| Compound | Case | Theory | Remark | Result |
|---|---|---|---|---|
| gas-phase dissociative electron attachment e⁻ + Ta(NtBu)F → Ta(NtBu) + F⁻ | - | r2SCAN-D4//ωB97X-D3(BJ) | not checked against measurements | thermochemical threshold energy at 0 K 3.11 eV |
| gaseous SnMe2(OH)2 | name: dihydroxodimethyltin | ωB97M-V//ωB97X-D3(BJ) | not checked against measurements | vertical ionization energy 10.25 eV; adiabatic ionization energy 9.56 eV; adiabatic electron affinity 0.01 eV; anion vertical detachment energy 1.61 eV |